DFT results

At the GGA-PBEsol level, monoclinic HfN8Sn3Zr2 (C2/m) shows an energy of mixing from Hf3Sn3N8 and Zr3Sn3N8 in the R-3m structure of 0.629 meV/atom. At the GGA-PBEsol level, monoclinic Hf2N8Sn3Zr (C2/m) shows an energy of mixing from Hf3Sn3N8 and Zr3Sn3N8 in the R-3m structure of 0.621 meV/atom.